VTiC2 (No. 166), dilute limit of As doping | LDA | C-site substitutional solution enthalpy of As: 2.76 eV | C-site substitutional solution enthalpy of As at solute saturation: 3.12 eV | misfit volume of substitutional arsenic on the carbon sublattice: 12.3 Å3
Zr4AlC3 (P63/mmc), dilute As solute | r²SCAN | C-site substitutional solution enthalpy of As: -0.20 eV | C-site substitutional solution enthalpy of As at solute saturation: 2.08 eV | misfit volume of substitutional arsenic on the carbon sublattice: 12.7 Å3
AlV4C3 MAX phase, dilute limit of As doping | r²SCAN | C-site substitutional solution enthalpy of As: 3.37 eV | C-site substitutional solution enthalpy of As at solute saturation: 4.43 eV | misfit volume of substitutional arsenic on the carbon sublattice: 13.1 Å3
hexagonal WC, dilute limit of As doping | r²SCAN | C-site substitutional solution enthalpy of As: 2.99 eV | C-site substitutional solution enthalpy of As at solute saturation: 3.15 eV | misfit volume of substitutional arsenic on the carbon sublattice: 11.6 Å3
NbTi3C2 (No. 166), dilute limit of As doping | r²SCAN | C-site substitutional solution enthalpy of As: -0.43 eV | C-site substitutional solution enthalpy of As at solute saturation: 2.47 eV | misfit volume of substitutional arsenic on the carbon sublattice: 10.2 Å3